Cr2Ta4O13 (C2/m) by r2SCAN+U -> net magnetization 0.00 Bohr magnetons per atom
RhO(OH) (Pmn21) by r2SCAN+D4 -> crystal density 6.92 g/cc
Te4O11F2 (C2/c) by r²SCAN -> shear elastic modulus 84 GPa, Young's modulus 198 GPa
Mn4Al5Cr3O16 (P2) by r2SCAN+U -> E(lowest non-FM order) − E(FM) -25 meV per magnetic atom
Y2CoMnO6 (P21/c) by r2SCAN+U -> crystal density 5.86 g/cc, decomposition energy (negative if stable) -30 meV atom⁻¹
CuGaSnSe4 (I-4) by r²SCAN -> electronic contribution to the dielectric constant from r2SCAN 9.30
LaAsOS2 (P21/c) by PBE -> crystal density 4.18 g/cc, decomposition energy (negative if stable) -28 meV atom⁻¹, cohesive energy of the solid 4.97 eV/atom
K3CoO2(O2) (Pmma) by HSE06 -> largest atom-resolved magnetic moment 2.32 μ_B, magnetisation μ_0M 0.14 T
Mn5FeO8 (R-3) by r²SCAN -> formation enthalpy -1.99 eV/atom
CdNi4Mn7F24 (P312), transition: Curie by r2SCAN+U fit to orders -> mean-field estimate of the Curie point from J_ij fitted to spin-configuration energies 95 K, θ_CW (fit to energies of magnetic configurations) -61 K, magnon band width W_mag (fit to spin configurations) 38 meV, spin wave stiffness coefficient from exchange constants fitted to spin configurations 36 meV Å²
PbNi3O6 (P-1) by r2SCAN+U -> formation enthalpy -0.89 eV/atom
LuAgCdTe3 (R3m) by r2SCAN+rVV10 -> formation enthalpy -0.80 eV/atom